optB88-vdW run on cubic intermetallic VPd3 (No. 221) (remark: not the ground state) finished: density of states within about 0.2 eV of the Fermi level = 1.228 states/eV per atom, mean Fermi velocity = 2.220 10⁵ m/s, spin polarisation near the Fermi level = 86.49 %, largest spin moment on one atom = 1.382 μB